Calculated properties

compound	space group	system	functional	result
MoSi2-type Ni₂Ta(103) surface	-	spin-unpolarized	r2SCAN meta-GGA	E_surf 2.91 J/m^2
AlCaSiH	P3m1	-	r2SCAN+rVV10 with independent particles and HSE06's gap	polarization-dependent absorption edge shift 0.01 eV; ion-clamped dielectric constant within the independent-particle approximation (IPA) 11.96; maximum theoretical power conversion efficiency (PCE) of a solar absorber layer 500 nm thick 11.5 %; α at λ = 589 nm 11.24 per μm
KPd2O3	R-3m	temperature: 300	HSE06 hybrid DFT	lattice thermal conductivity along the c axis at 300 K (BTE, HSE06) 2.71 W/(m·K)
Ga₂ZnTeSe₃	P2/m	-	r2SCAN+rVV10	formation energy from the elements -0.59 eV atom⁻¹
VCa₂N₃	C2/c	-	r2SCAN+rVV10	formation energy from the elements -1.47 eV atom⁻¹
VFe	Fd-3m	-	Meep, on r2SCAN	WGP ER (λ = 193 nm) 11.1 dB; transmittance of the wire-grid polariser at a wavelength of 193 nm 28 %
NbCu₃Te₂Se₂	Cmm2	-	HSE06 hybrid DFT	calculated smallest direct band-gap energy Eg,dir 2.12 eV
GaPt₂Mg₂	C2/c	-	r2SCAN meta-GGA	calculated E_gap 0.00 eV